Formula	Case	Method	Remark	Core-level N 1s binding-energy shift (relative to the perfect crystal) [eV]
w-AlN	(H_i + Zr_Al) complex, charge 0, atom: N with 3 Al at 1.86 to 1.91 Å and 1 Zr at 2.05 Å, 2.1 Å from the defect	PBEsol ΔSCF on r2SCAN geometries	such values missed their lab check	-0.22